Simulation summary

| crystal | system | functional | remark | ZPE correction to the forward barrier (H) [eV] | ΔZPE of the forward barrier for D [eV] | zero-point correction to the reverse barrier with hydrogen [eV] | ZPE(transition state) − ZPE(final state) for deuterium [eV] | ΔZPE of reaction for H [eV] | ZPE correction to the reaction energy (D) [eV] |
|---|---|---|---|---|---|---|---|---|---|
| near-interface C dangling bond with three Si back-bonds at Al<sub>2</sub>O<sub>3</sub>/4H-SiC(0001) | 0.9 Å into the 4H-SiC from interface 2, the C face, (000-1), of 4H-SiC against Al2O3, total charge 0, reaction: C-H → bare C + H on a nearby anion | r²SCAN | one path at one site in one model; a higher saddle may be missing; only H's modes are counted, with one too many at the saddle; the same calculation in HSE06 missed its lab check | 0.013 | 0.009 | 0.004 | 0.003 | 0.009 | 0.006 |
| O dangling bond (backed by two Hf) near the interface of amorphous HfO<sub>2</sub> on monolayer MoS<sub>2</sub> | 1.4 Å into the amorphous HfO2 from interface 2, total charge +1, reaction: O-H + H on an anion → bare O + H2 | r2SCAN+rVV10 | one path at one site in one model; only H's modes are counted; not checked against measurements | -0.236 | -0.167 | -0.050 | -0.035 | -0.186 | -0.132 |
| Al<sub>2</sub>SiO<sub>5</sub>/GaN(0001) interface with a nearby oxygen vacancy | 3.0 Å into the amorphous Al2SiO5 from interface 1, the Ga face, (0001), of GaN against Al2SiO5, total charge +1, reaction: H in the O vacancy → the vacancy + H on a nearby anion | r²SCAN | one path at one site in one model; the products have a lower arrangement; only H's modes are counted; not checked against measurements | -0.066 | -0.047 | -0.169 | -0.120 | 0.103 | 0.073 |
| SiO2 on Si(001) (model 2) | Si dangling bond (backed by three Si, a centre of the Pb family) near the interface, 1.1 Å into the Si from interface 1, total charge 0, reaction: Si-H → bare Si + H in a nearby bond | r²SCAN | one path at one site in one model; only H's modes are counted; the same calculation in HSE06 missed its lab check | -0.065 | -0.046 | -0.053 | -0.037 | -0.012 | -0.008 |